DFT results

Co4F11 (P1, #1) by r2SCAN+U → mass density 3.92 g/cm3
Hg2B6O11 (P1) by PBE → mass density 1.53 g/cm3, cohesive energy per atom 5.74 eV/atom